## KCoO₂ (I4̄2d)
r²SCAN+U results
ratio of bulk modulus to shear modulus: 2.21
longitudinal acoustic velocity: 5.23 km/s
speed of sound (transverse waves): 2.77 km/s
mean sound speed: 3.10 km/s
ΘD: 376 K
lower limit of lattice thermal conductivity: 1.0 W/mK

## SrAu₂SiS₄ (I222)
r²SCAN+rVV10 results
ratio of bulk modulus to shear modulus: 3.13
longitudinal acoustic velocity: 3.03 km/s
speed of sound (transverse waves): 1.43 km/s
mean sound speed: 1.61 km/s
ΘD: 169 K
lower limit of lattice thermal conductivity: 0.41 W/mK